Pt₅NiGe₃Si in Amm2, -3% strain along the [100] axis, no transverse cell relaxation by PBEsol -> mean distance to the nearest neighbour 2.430 Å, shortest distance from Ge to its first shell of neighbours 2.424 Å, longest distance from Ge to its first shell of neighbours 2.616 Å